hexagonal TiCoSi (#189), substitutional vanadium impurity at the Ti site, 1 in 9 by PET-OMat-S (machine-learned potential) => ΔE$_{sub}$ 0.71 eV
monoclinic Hf$_6$PdCu (#12), substitutional Ag impurity at the Cu site (Ag$_{Cu}$), 1 in 4 by BEEF-vdW => DOS within ~0.4 eV of E$_F$ 0.889 states/eV per atom
orthorhombic Cd$_2$ZnSeTe$_2$(100) surface (#36), 6.6 Å film by PET-OMAD-S (machine-learned potential) => surface formation energy 0.28 J m-2
CoAsO4 (C2/m), sheet, 1 layer by LDA => EA 6.33 eV
corundum-type In$_2$O$_3$, substitutional Au impurity at the In site (Au$_{In}$), 3.57% Au by r2SCAN => total magnetization of the cell 2 μB, largest on-site spin moment 0.886 μB
tetragonal SrMnSi (#129) by PET-OMat-S (machine-learned potential) (remark: doubtful: it relaxed to a cell whose proportions differ from the given one's by over 8%) => bulk modulus 43 GPa
monoclinic Sc$_2$CuSe (#11), substitutional S impurity at the Se site (S$_{Se}$), 1 in 8 by LDA (remark: doubtful: it includes the strain energy of another functional's geometry) => ΔE$_{sub}$ -0.90 eV
alpha-V2O5 (Pmmn), Mn substituting for V, 1 in 8 by PBE0 => calculated gap between the highest occupied and lowest unoccupied levels 3.600 eV, total magnetization of the cell 2 μB, largest on-site spin moment 2.275 μB
orthorhombic CuBSe$_2$ (#33) by PBEsol => m$_e$* 0.52 mₑ
orthorhombic Ca$_2$MgNi$_2$(100) surface (#71), 12.4 Å film by vdW-DF-cx => work function Φ 3.22 eV
cubic BaBi$_3$(311) surface (#221), 9.1 Å film by HSE06 => work function Φ 3.22 eV
tetragonal RbClF(001) surface (#139), 9.2 Å film by rSCAN => calculated minimum direct band gap 3.687 eV